First-principles data

[DFT-PBE] Si2CGe (space group No. 156), neutral Si vacancy (VSi) (next to 4 Ge), calculated in a cell of 32 atoms (remark: doubtful): near-Fermi-level density of states (DOS, window half-width ≈ 0.4 eV) = 0.160 states/eV per atom
[DFT-PBE] Hf2S (space group No. 194) (remark: doubtful): near-Fermi-level density of states (DOS, window half-width ≈ 0.4 eV) = 0.426 states/eV per atom